## titanium monohydride in Fm-3m, #225, Ti-site Hf (Hf_{Ti}), 1 in 16
r²SCAN results
average DOS within approximately ±0.4 eV of the Fermi level: 0.747 states/eV per atom

## ordered Sn0.5Ge0.5Se in Pmn21, #31, Se-site Cl (Cl_{Se}) (next to 3 Ge), 1 in 16
rVV10 results
lattice parameter a: 4.076 angstrom
cell parameter along the b axis: 11.53 angstrom
c: 4.562 angstrom
average distance from the dopant site to its 3 nearest neighbors: 2.894 angstrom
relative change in volume per atom: -0.599 %

## tetragonal strontium titanium oxide in I4/mcm, #140, (100) facet, 5.5 Å film
GGA-PBEsol results
specific surface energy: 0.97 J/m^2

## Hf3ZrO8 in Amm2, neutral Hf interstitial, 24-atom cell
GGA-PBEsol results
largest displacement of a host atom: 0.223 angstrom

## iron palladium in R-3m, #166, (11-20) facet, 4.1 Å film
GGA-PBE results
average DOS within approximately ±0.2 eV of the Fermi level: 1.039 states/eV per atom
DOS spin polarization near EF: -62.67 %
largest on-site spin moment: 3.039 Bohr magnetons

## ordered Hf0.5Zr0.5O2 in P-4m2, #115, Hf-site Si (Si_{Hf}), 1 in 4
HSE06@PBE results
calculated widest gap in the density of states around EF: 5.735 eV
calculated electronic gap between occupied and empty levels: 5.735 eV

## CdBrI in P3m1, #156, 2D sheet, 4 layers
r2SCAN+rVV10 results
remark: doubtful
electron affinity χ: 4.72 eV

## AlGa4P4As in R3m, #160
GGA-PBEsol results
remark: without LO-TO splitting
highest-frequency Γ mode without LO–TO splitting: 445 cm-1